DFT results

* delafossite PdCoO<sub>2</sub> [R-3m], +2.4% (0001) biaxial strain: vdW-DF2 volume 11.8 Å³ per atom
* BaAg3Pb [Fmm2]: DFT-HSE06 volume 27.6 Å³ per atom
* Ba<sub>3</sub>AsCl<sub>3</sub> [Pm-3m]: N12 electron effective mass 0.44 m_e
* V<sub>4</sub>N [Cmmm]: DFT-HSE06 mean density of states in a window of roughly ±0.2 eV centred on E<sub>F</sub> 0.374 states/eV per atom
* ordered AlTe<sub>0.5</sub>S<sub>0.5</sub> [R3m]: PET-OMat-S (machine-learned potential) (remark: doubtful: it relaxed to a cell whose proportions differ from the given one's by over 8%) compression modulus 17 GPa
* HgSe [P3<sub>2</sub>21], under uniaxial strain of -0.75% in the [1-100] direction: MGGAC computed minimum direct band gap 1.978 eV; vs experiment: unstrained HgSe (F-43m): band gap 0.0 eV (zero-gap material)
* Ge4SSeTe2 [R3m], at 6 GPa: PET-MAD-S 1.6 (machine-learned potential) lowest zone-center optical phonon frequency (negative if imaginary) 46.54 cm-1
* TiMoAl [P63/mmc]: PET-MAD-S 1.6 (machine-learned potential) (remark: without LO-TO splitting) ω<sub>max</sub>(Γ) 397 cm-1